{"compound": "V_O with extra H near the Al₂O₃-on-4H-SiC(0001) interface", "system": "0.8 Å from interface 1 on the amorphous Al₂O₃ side, Si-face (0001) 4H-SiC/Al₂O₃ interface", "method": "HISS", "remark": "one site in one model; includes a wider rearrangement of the stack; not checked against measurements", "energy released on binding a free H atom, with the defect in charge state 0 both before and after [eV]": 1.44, "energy released on binding a free H atom, with the defect in charge state -1 both before and after [eV]": 3.95, "BE w.r.t. free H atom (positive = bound, midgap E_F in 4H-SiC) [eV]": 3.50, "H removal energy referenced to the free atom at E_F = E_v + E_g of 4H-SiC (positive if bound) [eV]": 2.67}
{"compound": "substitutional C on the Si site with added H near the SiO₂/4H-SiC{0001} interface", "system": "6.4 Å inside 4H-SiC from interface 2, SiO₂/4H-SiC on the (0001̄) C face", "method": "HISS", "remark": "one site in one model; not checked against measurements", "H removal energy referenced to the free atom at E_F = E_v + E_g of 4H-SiC (positive if bound) [eV]": 2.35}
{"compound": "hydrogen–oxygen-vacancy complex in the vicinity of the Ge(001)–HfO₂ interface", "system": "located 0.4 Å into the amorphous HfO₂ film from interface 1, the upper (001) germanium surface", "method": "HISS", "remark": "one site in one model; includes a wider rearrangement of the stack; the passivant doesn't stay bonded at the defect; not checked against measurements", "energy released on binding a free H atom, with the defect in charge state -1 both before and after [eV]": 3.15}
{"compound": "an O vacancy with added H near the interface of amorphous HfO2 on amorphous Al2O3", "system": "0.9 Å into the amorphous HfO2 from interface 1", "method": "hybrid DFT (HSE06)", "remark": "one site in one model; the defect moves or rebonds away from this site; a lower structure may be missing; the passivant doesn't stay bonded at the defect; includes a wider rearrangement of the stack; not checked against measurements", "energy released on binding a free H atom, with the defect in charge state +2 both before and after [eV]": 0.36, "energy gain on capture of a free H atom (positive if bound), Fermi level at the a-HfO₂ valence band maximum [eV]": 5.32, "binding energy with respect to atomic H (positive = exothermic binding) at E_F = E_V + E_g/2 of amorphous HfO₂ [eV]": 2.54}
{"compound": "hydrogen–nitrogen-vacancy complex in the vicinity of the Si(001)–Si₃N₄ interface", "system": "2.1 Å into the a-Si₃N₄ from interface 1", "method": "DFT (r2SCAN)", "remark": "one site in one model; a lower state of another sort isn't counted; not checked against measurements", "energy released on binding a free H atom, with the defect in charge state +1 both before and after [eV]": 2.23}
{"compound": "O on N's site with added H near the interface of Al2SiO5 on GaN(0001)", "system": "depth 4.1 Å in the GaN, Ga-polar (0001) face against Al₂SiO₅, interface 1", "method": "hybrid DFT (HSE06)", "remark": "one site in one model; not checked against measurements", "energy released on binding a free H atom, with the defect in charge state +1 both before and after [eV]": -0.35, "energy released on binding a free H atom with the Fermi level at the bottom of the GaN conduction band [eV]": 1.58}
{"compound": "Si on Ga's site with added H near the interface of Si3N4 on the polar faces of GaN", "system": "depth 3.3 Å in the GaN, Ga-polar (0001) face against Si₃N₄, interface 1", "method": "hybrid DFT (HSE06)", "remark": "one site in one model; the passivant doesn't stay bonded at the defect; not checked against measurements", "hydrogen binding energy referenced to the free atom (Fermi energy at the GaN valence-band maximum, positive if favourable) [eV]": 3.34, "E_b vs. free H atom (E_F = E_v + E_g/2 in GaN, > 0 if bound) [eV]": 1.74}
{"compound": "V_O + H near the interface of a-HfO₂ on a-SiO₂ (model 2)", "system": "1.0 Å into the a-HfO₂ from interface 1", "method": "DFT (r2SCAN)", "remark": "one site in one model; a lower structure may be missing; the passivant doesn't stay bonded at the defect; its depth differs with its charge; not checked against measurements", "energy released on binding a free H atom, with the defect in charge state +2 both before and after [eV]": 1.77}